Simulation summary

When LiBeP (P4/nmm) is calculated with HSE06 with spin–orbit coupling, the intrinsic c-axis thermopower at 900 K is 140 uV/K.
When Fe$_{3}$SnGe$_{2}$ (P6/mmm) is calculated with r2SCAN with spin–orbit coupling, the μ$_{orb}$ of Fe (spins ∥ c) is 0.060 μ_B, the m$_{L}$(Fe) with spins along the a direction is 0.055 μ_B and the m$_{L}$(Sn) with spins along the a direction is 0.011 μ_B.
When La3MgIr2 (Ibam) is calculated with r²SCAN, the Ir-site V$_{zz}$ is -21.8 ×10²¹ V/m² and the asymmetry parameter η of the Ir EFG tensor is 0.79.
When BaIrAgGa$_{2}$ (P4/mmm) is calculated with r²SCAN, the Ir-site V$_{zz}$ is -1.25 ×10²¹ V/m² and the asymmetry parameter η of the Ir EFG tensor is 0.00.
When an I-42d CdSnP$_{2}$(100)/I-42d MgSiAs$_{2}$(001) junction is calculated with r2SCAN+rVV10 with dielectric-dependent hybrid r2SCAN band edges (remark: not checked against measurements), the valence band discontinuity ΔE$_{v}$ (positive if higher in CdSnP$_{2}$) is 0.10 eV.
When Li$_{4}$SnOsO$_{6}$ (C2) is calculated with r²SCAN, the local magnetic moment on Os is 0.99 μ_B.
When the 193Ir nuclear gamma resonance (NGR) spectrum of YIrSn$_{3}$ (I4mm) is calculated with r²SCAN, the Mössbauer quadrupole splitting of iridium is -1.42 mm/s, the Ir-site V$_{zz}$ is -9.19 ×10²¹ V/m² and the asymmetry parameter η of the Ir EFG tensor is 0.00.
We ran r²SCAN on ZrPt$_{2}$Zn (Pmmn) and found that its Pt-site V$_{zz}$ is 7.26 ×10²¹ V/m² and its asymmetry parameter η of the Pt EFG tensor is 0.10.
When Cu6SnWSe8 (F-43m) is calculated with GW (G0W0@r2SCAN), the theoretical band gap with SOC is 0.96 eV.
When valence-band holes in Mg$_{7}$Si$_{8}$O$_{22}$(O$_{2}$) (C2/m) is calculated with HSE06 with spin–orbit coupling (remark: The holes are so heavy that they may hop rather than move in bands, which the calculation assumes), the thermoelectric power at 900 K and a carrier density of 1e+21 cm⁻³ is 109 uV/K.
When Si replacing Al (SiAl) in TlAlGeS$_{3}$ (P2$_{1}$/m) is calculated with HSE06 (remark: further charges may be stable), the (+1/−1) CTL above the VBM is 0.94 eV and the (+1/−1) CTL below the CBM is 0.17 eV.
We ran GW (G0W0@r2SCAN) on lanthanum orthoarsenate (I4$_{1}$/a) and found that its theoretical E$_{gap}$ is 7.11 eV.